Calculated properties

Within r2SCAN, Pm2O3 in P-3m1 is found to have a max. polar LO freq. of 599 1/cm. Within r²SCAN and r²SCAN+rVV10, tetragonal silver gallium selenide in P$\bar{4}$m2, no. 115 is found to have a max. polar LO freq. of 285 1/cm.